r²SCAN on r²SCAN+rVV10 geometries predicts that a surface Si atom (bonded to 4 O; 2.2 Å below the adsorbate-free surface's top heavy atom) beside reacted ClF3 (split into ClF (with no bond to the surface), CH3F (with CH3 from the slab, with no bond to the surface) and F (on Si)) on amorphous SiO$_{2}$ with 4.1 Si-CH$_{3}$ groups/nm² (surface coverage 0.69 nm⁻²) (remark: one small patch, and a learned potential made the glass; other products may be lower) has a Bader charge of Si (ground state) of 3.23 e and a Bader charge of Si (with the core hole, counting its charge) of 3.49 e.
r²SCAN on r²SCAN+rVV10 geometries gives a surface Si atom (bonded to 4 Si; 1.2 Å below the surface's top heavy atom; one of 8 alike) of hydrogen-passivated Si(100)-2×1 surface with a single H on every dimer atom a Bader charge of Si (ground state) of 0.02 e and a Bader charge of Si (with the core hole, counting its charge) of -1.51 e.